DFT results

KTlS [P3m1] was studied in rSCAN (remark: doubtful: it includes the strain energy of another functional's geometry), where its E_f equals -0.9 eV/atom.
KClF6 [R-3] was studied in PBEsol (remark: without LO-TO splitting), where its ω_max(Γ) equals 582 1/cm.
LaCuSb [P6_3mc] (using the LaPtSb cell parameters) was studied in N12, where its average DOS within approximately ±0.2 eV of the Fermi level equals 0.820 states/eV per atom.
Within HSE06, Ga4As2PSb [I-4] is found to have a crystal density of 5.106 g/cm³, a mean NN distance of 2.445 Å, a cell parameter a of 5.742 Å, a lattice constant c of 11.47 Å, a mean P–neighbor distance (4 nearest neighbors) of 2.402 Å and a mean As–neighbor distance (4 nearest neighbors) of 2.472 Å.